Crystal  System  Theory  Remark  Result
an adlayer of acac on Ni/Si-terminated NiSi(111)  1.16 nm² cell, acac: acetylacetonate  RPBE//rev-vdW-DF2  not checked against measurements; lies above a mixture of thinner and denser layers in rev-vdW-DF2  integral formation energy per adsorbate at 3.5 nm⁻² coverage, vs. CH₄(g), H₂O(g) and H₂(g) 6.52 eV
reaction of H₂SO₄ with Hf(OH)₃–OHf(OH)₃ (model compound for HfO₂) that cleaves the Hf–O linkage in aqueous solution  3 additional explicit water molecules, 1 M preassociated etchant, incoming ligand binds to the metal first  ωB97M-V/C-PCM//B3LYP-D4  this method missed its lab check; includes the metal's uptake of water; the metal may hold too few waters; forms with a further bridge, which can be much lower, were left out  Gibbs free energy of the reactant complex relative to the separated reactants at 25 °C -169.0 kJ mol⁻¹; G(TS1) − G(separated reactants) for Hf–O formation at 25 °C -148.0 kJ mol⁻¹; free-energy difference at 25 °C (first intermediate, with the bond intact and a non-water entering group attached to the metal, minus separated reactants) -233.7 kJ mol⁻¹; relative Gibbs energy ΔG of INT2 (bond uncleaved, incoming non-water group bound to the metal, 25 °C, separated reactants as zero) -153.2 kJ mol⁻¹; Gibbs free energy change from the isolated reactants to transition state 3 (hafnium–oxygen bond scission) at 25 °C -150.1 kJ mol⁻¹; free energy of the product complex with respect to the isolated reactants at 25 °C -213.8 kJ mol⁻¹